Simulation summary

| crystal | case | method | remark | result |
|---|---|---|---|---|
| F-terminated monoclinic HfO2(001) (7.6 bridging F/nm²) | C atom (bonded to H, 2 C and Ru; one of 7 alike) of intact adsorbed Ru(EtCp)2, surface concentration Γ = 0.95 nm⁻² | HSE06 ΔSCF on r2SCAN+rVV10 geometries | not checked against measurements; one of several forms of this termination; the surface is metastable, as it has a lower form | core-level C 1s binding-energy shift (relative to C bonded to H, 2 C and Ru in gaseous Ru(EtCp)2, a mean over 7 such atoms) 0.13 eV |
| F-terminated amorphous Al2O3 (7.2 F nm⁻²) | C atom (bonded to 2 O) of intact adsorbed CO2, surface concentration Γ = 0.90 nm⁻² | HSE06 ΔSCF on r2SCAN+rVV10 geometries | not checked against measurements; one small patch, and a learned potential made the glass; the surface is metastable, as it has a lower form; less sure, as electrons probably drifted into a level that the hole pulls down | C 1s XPS peak shift in binding energy, referenced to C with 2 bonded O neighbours in CO2 vapour 0.88 eV |
| F-terminated amorphous SiO2 (4.1 F nm⁻²) | C atom (bonded to H, 2 C and Hf; one of 8 alike) of intact adsorbed Hf(MeCp)2Me(OMe), surface concentration Γ = 0.69 nm⁻² | HSE06 ΔSCF on r2SCAN+rVV10 geometries | not checked against measurements; one small patch, and a learned potential made the glass; the surface is metastable, as it has a lower form; partly dissociated, with a bond stretched by over 18% | core-level C 1s binding-energy shift (relative to C bonded to H, 2 C and Hf in gaseous Hf(MeCp)2Me(OMe), a mean over 8 such atoms) 0.60 eV |
| bare (0001)-oriented β-Si3N4 surface | C atom (bonded to O and Co, and to N of the surface; one of 2 alike) of intact adsorbed CoCp(CO)2, surface concentration Γ = 0.67 nm⁻² | HSE06 ΔSCF on r2SCAN+rVV10 geometries | not checked against measurements; the surface is metastable, as it has a lower form; less sure, as electrons probably drifted into a level that the hole pulls down | core-level C 1s binding-energy shift (relative to C bonded to O and Co in gaseous CoCp(CO)2) -0.11 eV |